oxygen vacancy near the a-Al₂O₃/a-InGa₃Zn₂O₈ interface, 4.2 Å from interface 1 in a-Al₂O₃, coordinated by 4 Al by hybrid DFT (HSE06) (remark: one site in one model; one charge is only metastable; this method missed its lab check) → thermodynamic charge-state transition energy (+1/0) measured from the valence band top of amorphous InGa₃Zn₂O₈ 3.26 eV, (+1/0) charge transition level below the CBM of amorphous InGa₃Zn₂O₈ -0.40 eV, thermodynamic charge-state transition energy (+1/0) measured from the valence band top of amorphous Al₂O₃ 2.93 eV, (+1/0) charge transition level below the CBM of amorphous Al₂O₃ 2.51 eV
substitutional tungsten (W_Hf) near the interface in an amorphous HfO₂-on-InGa₃Zn₂O₈ stack, both layers amorphous, 0.6 Å from interface 2 in a-HfO₂, coordinated by 6 O by DFT (r2SCAN) (remark: one site in one model; one charge is only metastable; the same calculation in HSE06 missed its lab check) → thermodynamic charge-state transition energy (+2/+1) measured from the valence band top of amorphous InGa₃Zn₂O₈ 2.03 eV